DFT results

KC in F-43m / TPSS (remark: doubtful: it includes the strain energy of another functional's geometry) / structural energy difference relative to the I41/acd form 2897 meV atom⁻¹